DFT results

PET-MAD-S 1.6 (machine-learned potential) predicts that Hf2AuCuSi4 [P-4m2] (remark: without LO-TO splitting) has a highest zone-center phonon frequency of 338 cm-1.